At the RPBE//rev-vdW-DF2 level, the reaction OH* → H* + O* on Ni-terminated δ-Ni2Si(100) (axes b < a < c) precovered with 13.4 Si per nm² (supercell area of 1.05 nm²) (remark: the surface itself rearranges; the barrier may be too high, as the path starts above the reactants' lowest state) shows an ETS − EIS, with the adsorbed reactant as initial state of 1.21 eV and an Ea,rev (from separately adsorbed products) of 1.67 eV. According to HSE, the P–B complex (PC–BC) in 4H-silicon carbide (4H polytype, charge +1, spin 1/2, on the quasi-cubic site of C and the quasi-cubic site of C, about C1 symmetry, nucleus: B with 4 Si at 1.93 to 2.01 Å, part of the defect and with the most spin) (remark: in a test radical the isotropic part was over 25% off the all-electron value) has an isotropic ¹¹B hyperfine coupling constant of 12.2 MHz and an axial part b of the boron-11 hyperfine tensor (where A∥ = a + 2b) of 23.2 MHz.